DFT results

| compound | symmetry | method | gap slope with pressure [meV/GPa] | calculated gap slope with log volume [eV] | calculated least direct gap slope with log volume [eV] | hydrostatic bulk modulus [GPa] |
|---|---|---|---|---|---|---|
| Rb2Hg2PdBr8 | C2/m | r²SCAN+rVV10 | -77.3 | 1.26 | 1.17 | 16.3 |